Calculated properties

compound & symmetry & system & theory & remark & absorption onset (α = 1 μm⁻¹) [eV] \\
\hline
Na$_2$CdS$_2$ & P3m1 & gap: HSE06, wavelength: 589, thickness: 500 & r²SCAN with independent particles and HSE06's gap, where absorption reaches 1 per μm & - & 2.12 \\
CuIn$_5$Te$_8$ & C2 & gap: HSE06, wavelength: 589, thickness: 500 & r²SCAN with independent particles and HSE06's gap, where absorption reaches 1 per μm & 0.56 eV above the gap & 1.53 \\
Mg7HgZn8Si16As32 & I-4 & gap: own, wavelength: 589, thickness: 500 & r²SCAN with independent particles and r²SCANh's gap, where absorption reaches 1 per μm & - & 2.17 \\
Hg$_2$GeSe$_4$ & I$\bar{4}$ & gap: HSE06, wavelength: 589, thickness: 500 & r²SCAN+rVV10 with independent particles and HSE06's gap, where absorption reaches 1 per μm & - & 1.29 \\
LaAlS$_3$ & Pnma & gap: HSE06, wavelength: 589, thickness: 500 & r²SCAN+rVV10 with independent particles and HSE06's gap, where absorption reaches 1 per μm & 1.14 eV above the gap & 2.57 \\
Ag$_3$AsSe$_4$ & Pmn2$_1$ & gap: HSE06, wavelength: 589, thickness: 500 & r²SCAN with independent particles and HSE06's gap, where absorption reaches 1 per μm & by direct transitions alone, 0.12 eV above the indirect gap & 1.05 \\
AgAsS$_2$ & R$\bar{3}$ & gap: HSE06, wavelength: 589, thickness: 500 & r²SCAN+rVV10 with independent particles and HSE06's gap, where absorption reaches 1 per μm & by direct transitions alone, 0.22 eV above the indirect gap & 2.38 \\
ThTaN$_3$ & Pnma & gap: HSE06, wavelength: 589, thickness: 500 & r²SCAN with independent particles and HSE06's gap, where absorption reaches 1 per μm & - & 1.74 \\